[rev-vdW-DF2] AlBiS2(11-20) slab (R-3m, rhombohedral), thickness t = 5.2 Å (remark: doubtful: it includes the strain energy of another functional's geometry): surface energy = 0.6 J/m2
[DFT (PBEsol)] CsCNSe(100) slab (Pnma, orthorhombic), thickness t = 4.0 Å: surface energy = 0.1 J/m2
[r2SCAN meta-GGA] PbMn2O6(11-20) slab (P-31m, trigonal), thickness t = 9.8 Å (remark: not the ground state): surface energy = 1.4 J/m2
[HSE06 hybrid DFT] TaAlB(100) slab (Cmcm, orthorhombic), thickness t = 8.2 Å (remark: doubtful: it includes the strain energy of another functional's geometry): surface energy = 3.2 J/m2
[r2SCAN meta-GGA] K2NbCl6 (potassium hexachloroniobate(IV)) (P-3m1, trigonal), (10-10) face, thickness t = 11.9 Å: surface energy = 0.1 J/m2
[MS0] K2Na2HgAs2(11-20) slab (R-3m, rhombohedral), thickness t = 10.6 Å (remark: doubtful: it includes the strain energy of another functional's geometry): surface energy = 0.3 J/m2
[DFT (PBEsol)] CoNi (R-3m), (0001) surface, 8.0 Å film: surface energy = 2.3 J/m2
[HSE12s] NiTi (P21/m), (001) surface, 4.6 Å film (remark: doubtful: it includes the strain energy of another functional's geometry): surface energy = 2.0 J/m2
[r2SCAN meta-GGA] CsAlSe2(001) slab (C2/c, monoclinic), thickness t = 11.1 Å: surface energy = 0.5 J/m2
[DFT (PBEsol)] RuNi4Al5(110) slab (C2/m, monoclinic), thickness t = 7.7 Å: surface energy = 2.1 J/m2
[r²SCAN+rVV10] CsVSSe2(010) slab (P-1, triclinic), thickness t = 13.1 Å (remark: doubtful: it includes the strain energy of another functional's geometry): surface energy = 0.4 J/m2
[rev-vdW-DF2] Tl2HgSe2 (Pbam), (010) surface, 5.7 Å film (remark: doubtful: it includes the strain energy of another functional's geometry): surface energy = 0.4 J/m2
[DFT (PBEsol)] Sc2CoSiGe(010) slab (C2/m, monoclinic), thickness t = 7.8 Å: surface energy = 2.1 J/m2
[PET-OMat-S (machine-learned potential)] SrPt2GaGe(100) slab (P4/nmm, tetragonal), thickness t = 8.6 Å: surface energy = 0.7 J/m2
[MACE-MPA-0 (machine-learned potential)] Ru2RhCo3(11-20) slab (P3m1, trigonal), thickness t = 6.6 Å: surface energy = 2.6 J/m2
[MACE-MPA-0 (machine-learned potential)] Rb2VSe5(001) slab (C2, monoclinic), thickness t = 4.9 Å (remark: not the ground state): surface energy = 0.2 J/m2
[SevenNet-0 (machine-learned potential)] Hf5Mn4Fe(101) slab (P4/mmm, tetragonal), thickness t = 12.2 Å: surface energy = 2.5 J/m2
[optPBE-vdW] FeCo3Ni3(11-20) slab (R3m, rhombohedral), thickness t = 3.7 Å (remark: doubtful: it includes the strain energy of another functional's geometry): surface energy = 2.4 J/m2
[DFT (PBEsol)] SrZn2(10-11) slab (P6/mmm, hexagonal), thickness t = 14.2 Å: surface energy = 0.6 J/m2
[PET-MAD-S 1.6 (machine-learned potential)] Ca2C2At(010) slab (C2/c, monoclinic), thickness t = 4.2 Å: surface energy = 0.6 J/m2
[HSE06 hybrid DFT] NiBiO4(100) slab (I4_1md, tetragonal), thickness t = 10.0 Å (remark: doubtful: it includes the strain energy of another functional's geometry): surface energy = 0.7 J/m2
[optB88-vdW] NbAuSe2(11-20) slab (P6_3/mmc, hexagonal), thickness t = 8.5 Å (remark: doubtful: it includes the strain energy of another functional's geometry): surface energy = 1.0 J/m2
[EAM (force field)] hcp gold(11-20) slab (P6_3/mmc, hexagonal), thickness t = 7.1 Å: surface energy = 1.5 J/m2; vs measured: Au (fcc, Fm-3m): mean surface energy = 1.4 J/m² (solid surface tension)
[r²SCAN+rVV10] In3Ga2As2Sb3(100) slab (I-4m2, tetragonal), thickness t = 6.6 Å: surface energy = 0.6 J/m2
[HSE06 hybrid DFT] BaMg5Pt2(010) slab (Immm, orthorhombic), thickness t = 12.2 Å (remark: doubtful: it includes the strain energy of another functional's geometry): surface energy = 0.7 J/m2
[DFT (PBEsol)] Ca2ScBiO6 (P21/c), (010) surface, 8.6 Å film: surface energy = 1.2 J/m2
[vdW-DF2] Mg2NiGa3(010) slab (Cmcm, orthorhombic), thickness t = 4.2 Å (remark: doubtful: it includes the strain energy of another functional's geometry): surface energy = 0.7 J/m2
[r2SCAN meta-GGA] Pd2AuBi (Fm-3m), (110) surface, 9.3 Å film: surface energy = 0.8 J/m2
[optPBE-vdW] La2PtAl(11-20) slab (R3m, rhombohedral), thickness t = 11.3 Å (remark: doubtful: it includes the strain energy of another functional's geometry): surface energy = 1.1 J/m2
[HSE06 hybrid DFT] Ca2Ag(10-10) slab (P-62m, hexagonal), thickness t = 21.2 Å (remark: doubtful: it includes the strain energy of another functional's geometry): surface energy = 0.6 J/m2
[r²SCAN+SOC] Hf2Rh2Au (P4/mbm), (100) surface, 11.0 Å film (remark: doubtful: it includes the strain energy of another functional's geometry): surface energy = 1.8 J/m2
[HSEsol] YNiAl3(001) slab (Pnma, orthorhombic), thickness t = 15.8 Å (remark: doubtful: it includes the strain energy of another functional's geometry): surface energy = 1.9 J/m2